Computed values

1. stannite-type Cu2HgSnTe4, +1.5% biaxial strain in the (100) plane: DFT (PBEsol) strain energy per atom 2.179 meV per atom, half-trace of the in-plane stress tensor (compression negative) 0.809 GPa
2. Pb4Sn2Se5Te (P3m1), +1.2% shear strain between [1-100] and [11-20]: PET-OMAD-S (machine-learned potential) strain energy per atom 0.324 meV per atom, σ_shear 0.306 GPa
3. 21H-carborundum, +2% biaxial strain in the (0001) plane: SevenNet-0 (machine-learned potential) strain energy per atom 12.06 meV per atom, half-trace of the in-plane stress tensor (compression negative) 8.924 GPa
4. monoclinic Cu4ZnHgGe2S2Se6 (Cm), -1.5% biaxial strain in the (001) plane: DFT (PBEsol) strain energy per atom 3.538 meV per atom, half-trace of the in-plane stress tensor (compression negative) -1.718 GPa
5. La5Y3Sb8 (R-3m), +2.25% biaxial strain in the (0001) plane: DFT (PBEsol) strain energy per atom 7.744 meV per atom, half-trace of the in-plane stress tensor (compression negative) 1.790 GPa
6. tetragonal MgHf2Ni9 (P4/mmm), +1.6% biaxial strain in the (001) plane: PET-OMat-S (machine-learned potential) strain energy per atom 4.014 meV per atom, half-trace of the in-plane stress tensor (compression negative) 3.112 GPa
7. rocksalt burnt lime (Fm-3m), +2.4% uniaxial strain along [110], other dimensions held: PET-OMAD-S (machine-learned potential) strain energy per atom 4.945 meV per atom, tension-positive uniaxial stress 4.832 GPa
8. orthorhombic TiNi5 (Cmmm), -1.5% biaxial strain in the (001) plane: SevenNet-l3i5 (machine-learned potential) strain energy per atom 3.203 meV per atom, half-trace of the in-plane stress tensor (compression negative) -3.114 GPa
9. orthorhombic GaAl3P2As2 (Amm2), -2.4% biaxial strain in the (010) plane, other dimensions held: r2SCAN meta-GGA strain energy per atom 16.43 meV per atom, half-trace of the in-plane stress tensor (compression negative) -5.317 GPa
10. CuAu-ordered GaP0.5As0.5, +1% biaxial strain in the (001) plane: WC strain energy per atom 1.659 meV per atom, half-trace of the in-plane stress tensor (compression negative) 1.209 GPa
11. monoclinic ordered Sn0.6Ge0.4 (Cm), +1.2% shear strain between [100] and [010]: PET-MAD-S 1.6 (machine-learned potential) strain energy per atom 0.209 meV per atom, σ_shear 0.215 GPa
12. rhombohedral In2Al5Sb6As (R3m), -4.5% biaxial strain in the (0001) plane: PET-MAD-S 1.6 (machine-learned potential) strain energy per atom 41.33 meV per atom, half-trace of the in-plane stress tensor (compression negative) -5.203 GPa
13. monoclinic AgBi2S3Cl (P21/m), +2% biaxial strain in the (001) plane, other dimensions held: PET-OMAD-S (machine-learned potential) strain energy per atom 6.030 meV per atom, half-trace of the in-plane stress tensor (compression negative) 2.018 GPa
14. orthorhombic Hf3NbO8 (Cmmm), -2% uniaxial strain along [001]: r2SCAN meta-GGA strain energy per atom 2.425 meV per atom, tension-positive uniaxial stress -3.931 GPa
15. MgZnO2 (C2/m), -3% biaxial strain in the (001) plane: rigid-ion Morse (force field) strain energy per atom 20.64 meV per atom, half-trace of the in-plane stress tensor (compression negative) -12.48 GPa
16. monoclinic Cd6SnS3Se4 (Cm), +2% biaxial strain in the (001) plane, other dimensions held: PET-OMAD-S (machine-learned potential) strain energy per atom 7.866 meV per atom, half-trace of the in-plane stress tensor (compression negative) 2.757 GPa
17. tetragonal ordered Sn0.5Si6.5Pb (P-42m), -1.2% biaxial strain in the (001) plane: DFT (PBEsol) strain energy per atom 2.740 meV per atom, half-trace of the in-plane stress tensor (compression negative) -1.619 GPa
18. NaNbWO6 (P-421m), +0.5% biaxial strain in the (001) plane: DFT (PBEsol) strain energy per atom 0.458 meV per atom, half-trace of the in-plane stress tensor (compression negative) 1.362 GPa
19. cubic lithium hexahydridoplatinate(IV) (Fm-3m), +1% uniaxial strain along [110]: DFT (PBEsol) strain energy per atom 0.086 meV per atom, tension-positive uniaxial stress 0.645 GPa
20. hexagonal Ni3Co (P63/mmc), -1.2% biaxial strain in the (0001) plane: PET-OMat-S (machine-learned potential) strain energy per atom 4.104 meV per atom, half-trace of the in-plane stress tensor (compression negative) -5.184 GPa
21. monoclinic C5FeO5 (C2/c), -2% biaxial strain in the (001) plane: r2SCAN+D3(BJ) strain energy per atom 0.676 meV per atom, half-trace of the in-plane stress tensor (compression negative) -0.393 GPa
22. trigonal Ni5Co2SiGe3 (P3m1), +1.8% shear strain between [1-100] and [11-20]: MACE-MPA-0 (machine-learned potential) strain energy per atom 0.569 meV per atom, σ_shear 0.824 GPa
23. monoclinic ordered Mg0.25Zn0.75O (Pm), -1.5% uniaxial strain along [001]: DFT (PBEsol) strain energy per atom 1.001 meV per atom, tension-positive uniaxial stress -1.679 GPa
24. Ti2AlC MAX phase (P63/mmc), +1% uniaxial strain along [0001]: SevenNet-l3i5 (machine-learned potential) strain energy per atom 0.974 meV per atom, tension-positive uniaxial stress 2.187 GPa